Calculated properties

NbSi5C3Ge3 (P3m1), +3.6% biaxial strain in the (0001) plane | rSCAN | electronic DOS in a window of about ±0.4 eV centered on the Fermi energy: 0.241 states/eV per atom
zirconium vanadium nitride (Zr3VN4) (No. 221), under biaxial strain of -0.5% in the (001) plane | RPBE | electronic DOS in a window of about ±0.4 eV centered on the Fermi energy: 0.256 states/eV per atom | highest spin magnetic moment among all atomic sites: 1.929 Bohr magnetons
titanium chromium aluminum carbide (Ti3Cr3Al2C4) (No. 164) | DFT-PBE | electronic DOS in a window of about ±0.4 eV centered on the Fermi energy: 0.582 states/eV per atom | spin polarisation in the vicinity of the Fermi level: 17.70 % | highest spin magnetic moment among all atomic sites: 0.504 Bohr magnetons
platinum nickel silicide (PtNi3Si4) (No. 26), under biaxial strain of +1.5% in the (001) plane | DFT-PBE | electronic DOS in a window of about ±0.4 eV centered on the Fermi energy: 0.317 states/eV per atom | mean in-plane normal stress in the tension-positive convention: 2.925 GPa